AlYZn4 in P6/mmm
functional: r2SCAN
formation energy: -0.31 eV atom⁻¹

cubic Li4AuCl3 in Pm-3m
functional: PBEsol
formation energy: -1.37 eV atom⁻¹

monoclinic In2Ga2STeSe2 in Pm
functional: r2SCAN+rVV10
remark: doubtful: it includes the strain energy of another functional's geometry
formation energy: -0.59 eV atom⁻¹

monoclinic Pb4AsI5 in C2/m
functional: PET-OMat-S (machine-learned potential)
formation energy: -0.60 eV atom⁻¹

orthorhombic In3AsS2 in Immm
functional: LDA
remark: doubtful: it includes the strain energy of another functional's geometry
formation energy: -0.43 eV atom⁻¹

tetragonal ZnAu2Al in P4/mmm
functional: r2SCAN+SOC
formation energy: -0.27 eV atom⁻¹

cubic NbIrPb in F-43m
functional: PET-OMat-S (machine-learned potential)
formation energy: -0.12 eV atom⁻¹

orthorhombic Ba3Ca in Cmmm
functional: MS1
formation energy: 0.03 eV atom⁻¹

orthorhombic SrIrZn in Imma
functional: PBEsol
formation energy: -0.24 eV atom⁻¹

tetragonal Ti2AuNi3Al2 in P-4m2
functional: HSE06
formation energy: -0.56 eV atom⁻¹

Cu3NbS2Te2 in Cmm2
functional: PET-OMAD-S (machine-learned potential)
formation energy: -0.43 eV atom⁻¹

Cu2CdSiS2Te2 in C2
functional: HSE06
formation energy: -0.45 eV atom⁻¹

rhombohedral Mg2RuGa3 in R-3m
functional: OFR2
formation energy: -0.29 eV atom⁻¹

tetragonal HfZr4TiN6 in P4mm
functional: HSE06
remark: doubtful: it includes the strain energy of another functional's geometry
formation energy: -1.80 eV atom⁻¹

Ti2Pt2SnSi in P-4m2
functional: PBEsol
formation energy: -0.90 eV atom⁻¹

rhombohedral Cd3ZnS2Se2 in R3m
functional: HSE06
formation energy: -0.80 eV atom⁻¹